First-principles data

orthorhombic AlGaSb2 (Pmn21), (100) surface plane, slab thickness = 13.0 Å by rev-vdW-DF2 -> CBM depth below vacuum 4.10 eV
VPO5, ultrathin sheet by PBEsol -> CBM depth below vacuum 6.00 eV
monoclinic Pb3SSe2 (P21/m), (010) surface plane, slab thickness = 6.4 Å by WC -> CBM depth below vacuum 3.86 eV
orthorhombic In5As2Sb3 (Imm2), (100) surface plane, slab thickness = 9.0 Å by PBEsol+D3 -> CBM depth below vacuum 3.78 eV